Compound	System	Functional	Remark	Result
an O dangling bond (backed by one Hf) with Cl in place of the O near the interface of amorphous HfO2 on monolayer MoS2	2.0 Å into the amorphous HfO2 from interface 1	HSE06+D3(BJ)	one site in one model; not checked against measurements	passivation reaction energy (negative if exothermic) exchanging atoms with Cl2 molecules and O2 molecules (Fermi level at mid-gap of monolayer MoS2) -1.48 eV
O dangling bond (backed by three Hf) with Cl in place of the O near the interface of amorphous HfO2 on monolayer WS2	within non-crystalline HfO₂, 1.9 Å from interface no. 1	r2SCAN+rVV10	one site in one model; not checked against measurements	passivation reaction energy (negative if exothermic) exchanging atoms with Cl2 molecules and O2 molecules (Fermi level at mid-gap of monolayer WS2) 0.04 eV